According to PBEsol, Mn-for-Co substitution at the Σ5 (310)[001] STGB of fluorite-structured CoSi₂ (1.12 at/nm² of solute) (remark: not checked against measurements; a lower structure may exist) has a segregation energy from the same sort of site in bulk CoSi₂ (negative if bound) at the most stable site of -1.03 eV.